Simulation summary

| Formula | Space group | Method | Result |
|---|---|---|---|
| HfZrNi2Si4 | Pm | PET-OMat-S (machine-learned potential) | Voigt–Reuss–Hill shear modulus 59.18 GPa; Young's modulus E in the Hill approximation 155.7 GPa |
| InGaBi2 | P3m1, trigonal | PET-OMAD-S (machine-learned potential) | Voigt–Reuss–Hill shear modulus 14.47 GPa; Young's modulus E in the Hill approximation 38.32 GPa; C11 55.25 GPa; C12 30.01 GPa; C13 21.17 GPa; C33 71.63 GPa |
| elpasolite cesium sodium scandium chloride | - | PET-MAD-S 1.6 (machine-learned potential) | Voigt–Reuss–Hill shear modulus 15.11 GPa; Young's modulus E in the Hill approximation 37.05 GPa; C11 47.95 GPa; C12 9.85 GPa; C44 12.93 GPa; Poisson's ratio from the Hill-averaged bulk and shear moduli 0.226 |
| YScIn2O6 | P-3m1, trigonal | MACE-MPA-0 (machine-learned potential) | Voigt–Reuss–Hill shear modulus 54.92 GPa; Young's modulus E in the Hill approximation 147.0 GPa; C11 229.2 GPa; C12 140.0 GPa; C13 106.7 GPa; C33 206.2 GPa |